- ZnAsP [P21]: DFT-HSE06 ε_s 10
- Ga2GeTe [P-4m2]: DFT-r2SCAN net magnetic moment μ 0.0 Bohr magnetons per atom